DFT results

Within Meep, on r2SCAN, orthorhombic tantalum rhodium silicide (TaRhSi) (Pnma) is found to have a wire-grid extinction ratio at 365 nm of 35.5 dB and a wire-grid transmittance at 365 nm of 64 %. Within DFT-r2SCAN, orthorhombic platinum germanide (Pt2Ge3) (Pnma) is found to have a formation energy of -0.4 eV per atom. Within DFT-r2SCAN, cubic Ca-Ni-Al compound CaNi2Al (Fm-3m) is found to have a calculated band gap of 0.0 eV. Pb2PtO6 (P42/mnm) was studied in DFT-HSE06, where its calculated least direct gap equals 1.08 eV. Within r2SCAN+rVV10, Sr2CdAs2 (Cmc21) is found to have a lattice thermal conductivity along a at 300 K by the Boltzmann equation in r2SCAN of 2.64 W/(m K), a lattice thermal conductivity along b at 300 K by the Boltzmann equation in r2SCAN of 1.46 W/(m K), a lattice thermal conductivity along c at 300 K by the Boltzmann equation in r2SCAN of 1.87 W/(m K), a free path beyond which half of the heat is carried at 300 K by the Boltzmann equation in r2SCAN of 32.5 nm, a mean lattice thermal conductivity with one isotope of each element at 300 K by the Boltzmann equation in r2SCAN of 2.00 W/(m K) and a share of the heat-carrying phonons' scattering that is by four-phonon collisions at 300 K by the Boltzmann equation in r2SCAN of 5.0 %. The (01-12) face of rhombohedral potassium tetraselenoantimonate (K3SbSe4) (R3c) was studied in DFT-r2SCAN, where its surface energy equals 0.3 J/m². Within DFT-r2SCAN, hexagonal Ca-Ru-Ga compound Ca2RuGa3 (P6_3/mmc) is found to have a phonon-limited resistivity at 300 K along the best direction in r2SCAN, with any correction for spin-orbit coupling of 53.21 μΩ cm. Within Boltzmann equation in r2SCAN+rVV10, beta-PbO (Pbcm) is found to have a share of the lattice thermal conductivity that is tunnelling between modes at 300 K by the Boltzmann equation in r2SCAN of 6.57 %, a ratio of the best direction's lattice thermal conductivity to the worst's at 300 K by the Boltzmann equation in r2SCAN of 5.22, a lattice thermal conductivity in r2SCAN with dispersion forces at 300 K in the worst direction of 1.38 W/(m K), a mean width of the phonons, as a share of their frequency, in r2SCAN with dispersion forces at 300 K of 3.9 % and a mean lattice thermal conductivity at 300 K by the Boltzmann equation in r2SCAN of 4.02 W/(m K). As measured, PbO (phase not stated) has a thermal conductivity of 2.77 W/(m K) (ceramic, 310.9 K, bulk density 7.98 g/cm3).